Simulation summary

* orthorhombic HfTaZnGa4Ge(001) surface (space group Pmm2, no. 25): r2SCAN surface energy σ 1.4 J/m²
* cubic Ca2C3(310) surface (space group I-43d, no. 220): r2SCAN surface energy σ 0.8 J/m²
* orthorhombic BeSiN2(110) surface: r2SCAN (remark: may be polar) surface energy σ 2.7 J/m²
* monoclinic Mg3Sb2Se6(021) surface (space group C2/m, no. 12): r2SCAN (remark: perhaps lowered by a distortion) surface energy σ 0.3 J/m²
* Ag2HgGeTe4 (space group I-4), (110) surface: r2SCAN+rVV10 surface energy σ 0.4 J/m²
* cubic NaSr3Ta4O12(100) surface (space group Im-3, no. 204): r2SCAN surface energy σ 1.3 J/m²
* Sc4AsSe3 (space group I4/mmm), (001) surface: r2SCAN surface energy σ 0.6 J/m²
* orthorhombic LaOs2B2(101) surface (space group Fddd, no. 70): r2SCAN surface energy σ 2.0 J/m²